Sb2Te3 (R-3m, no. 166), tetradymite structure, in tension along [10-10], other stresses relaxed | r2SCAN+rVV10 | transverse strain along [-12-10] at 1% tensile strain: -0.2 % | transverse strain along [-12-10] at 2.5% tensile strain: -0.5 % | transverse strain along [-12-10] at 5% tensile strain: -1.0 %